| crystal | symmetry | system | theory | remark | result |
|---|---|---|---|---|---|
| O4 Ru1 Y1 (001) surface | No. 14 | 7.2 Å film | r2SCAN meta-GGA | - | surface energy 1.19 J/m² |
| ordered Hf0.5Zr0.5NbSi (100) surface | No. 107 | 5.7 Å film | vdW-DF3-opt1 | - | density of states within about 0.2 eV of the Fermi level 1.079 states/eV per atom |
| Al1 Mn6 Sn5 Zr1 | No. 187 | neutral Zr-on-Sn antisite defect (site 1 of 4), 39-atom cell | DFT (PBEsol) | - | density of states within about 0.4 eV of the Fermi level 0.697 states/eV per atom; spin polarisation near the Fermi level -1.66 %; largest spin moment on one atom 2.244 μB |
| Hg7ZnTe8 | Pm | P substituting for Te (site 4 of 8), 1 in 16 | vdW-DF3-opt2 | doubtful: it includes the strain energy of another functional's geometry | substitution energy 0.83 eV |
| RuIr2Cu2Al4 | I-4m2 | - | optB88-vdW | - | computed band gap 0.00 eV |
| InSnO3 | P-31m | - | r2SCAN meta-GGA | - | volume 17.2 Å³ per atom |
| Ag3 Al2 Au3 | No. 189 | - | DFT-LDA | - | density of states within about 0.4 eV of the Fermi level 0.220 states/eV per atom |
| As2 Ni8 Sn1 (001) surface | No. 2 | 12.0 Å film | r2SCAN+rVV10 | doubtful: it includes the strain energy of another functional's geometry | surface energy 1.92 J/m² |